DFT results

According to r2SCAN+rVV10, C4H4Li2O6 (C2221) has a mean Bader basin volume (Li) of 3.1 Å³, a mean Bader basin volume (H) of 4.2 Å³, a mean Bader basin volume (C) of 5.5 Å³ and a mean Bader basin volume (O) of 17.1 Å³.

At the r²SCAN level, CaCu<sub>6</sub>Zn<sub>6</sub> (Immm) shows a states at the Fermi level per eV per atom of its element (Ca 3d) of 0.51, a states at the Fermi level per eV per atom of its element (Cu 3d) of 0.076 and a states at the Fermi level per eV per atom of its element (Zn 3d) of 0.006.

According to r²SCAN, Au<sub>2</sub>Ge (C2/m) has a states at Fermi level with spin-orbit coupling of 0.36 per eV per atom.

At the r²SCAN level, Y4AgIn (P4/mmm) shows a magnetisation of 0.18 T and a spin polarisation at Fermi level of 12 %.

According to HSE, HoYO<sub>2</sub>Te (P2<sub>1</sub>/m) (remark: 4f levels left out) has a computed band gap of 2.63 eV.

According to r2SCAN+SOC, KBePaS<sub>4</sub> (P2<sub>1</sub>/m) has a valence spin splitting of 0.00 meV, a valence spin splitting coefficient α of 0.00 eV Å, a conduction spin splitting of 0.00 meV and a conduction spin splitting coefficient α of 0.00 eV Å.

According to r²SCAN, RhAl<sub>4</sub>Ge (I4<sub>1</sub>/amd) has an electrons per atom (filled shells, Rh 4d) of 8.6, a band centre from the Fermi level (filled shells, Rh 4d) of -3.38 eV, an electrons per atom (filled shells, Al 3p) of 1.9, a band centre from the Fermi level (filled shells, Al 3p) of -3.93 eV, an electrons per atom (filled shells, Ge 4s) of 1.3 and a band centre from the Fermi level (filled shells, Ge 4s) of -9.09 eV.

At the r2SCAN+rVV10 level, ordered Sr<sub>0.5</sub>Ca<sub>0.5</sub>AgSb (P-3m1) shows a bulk modulus of 52 GPa.